DFT results

We ran r2SCAN on BaCu₂Sb₂ (C2/m, monoclinic) and found that its volume is 24.0 Å³/atom. We ran r2SCAN on NiAuZn2 (P4/mmm) and found that its volume is 13.6 Å³/atom.